When the etch step (*Si)2(*SiH)SiH + HCl(g) → (*Si)2SiHCl + *SiH2 (HCl breaking the Si-Si dimer bond) on Si(100)(2×1)-H, one H atop each dimer atom (surface area of 1.18 nm² per cell) is calculated with r²SCAN+rVV10, the new Si–Cl bond length in the product is 2.07 Å and the new Si–H bond length in the product is 1.48 Å. When the etch step (*O)2SiF2 + HCl(g) + NH3(g) → (*O)SiClF2 + *OH + NH3(g) (HCl breaking the Si-O back bond, with NH3 as the proton's relay; once the site has reacted with 1 HF) on α-cristobalite SiO2(101) at a single-silanol coverage of 4.9 groups/nm² (simulation cell of 1.63 nm²) is calculated with r²SCAN+rVV10, the new Si-Cl bond length in the product is 2.01 Å and the new O-H bond length in the product is 0.96 Å.